We ran PBEsol on HSE06 geometries on substitutional Pd on the Al site (PdAl) in 2H-AlN (charge +2, spin 1/2, about Cs symmetry, nucleus: Al with 4 N at 1.86 to 1.95 Å, 3.21 Å from the atom with the most spin, mean of 2 alike) and found that its quadrupole coupling eQVzz/h of ²⁷Al is 6.46 MHz and its net spin on the atom (in its Voronoi cell) is 0.006 electrons.
We ran DFT-HSE06 on a F–Mg defect pair (FO–MgAl) in alpha-Al2O3 (charge +1, spin 1/2, about C1 symmetry, nucleus: Al with 6 O at 1.83 to 1.98 Å, 1.88 Å from the atom with the most spin) (remark: HSE06, which gave the structure, may spread the hole too far) and found that its quadrupole coupling eQVzz/h of ²⁷Al is -2.20 MHz, its field-gradient asymmetry η is 0.23, its net spin on the atom (in its Voronoi cell) is -0.008 electrons, its net s spin on the atom (in its PAW sphere) is -0.003 electrons, its net p spin on the atom (in its PAW sphere) is -0.005 electrons and its net d spin on the atom (in its PAW sphere) is -0.002 electrons.